Crystal & Space group & Case & Method & Strain component in the direction normal to (0001) [%] \\
\hline
Zr2MoN3 & P-3m1 & -2% biaxial strain in the (0001) plane & DFT-PBEsol & 2.359 \\
wurtzite magnesium telluride & - & biaxial ε$_∥$ = +2.4%, (0001) plane & DFT-PBEsol & -2.288 \\